Simulation summary

Ca<sub>5</sub>Sb<sub>3</sub>/GaN(0001) metal-semiconductor junction by r²SCAN with HSE06 band edges (remark: this method failed its lab check) -> electron barrier height -0.05 eV, hole barrier height 3.20 eV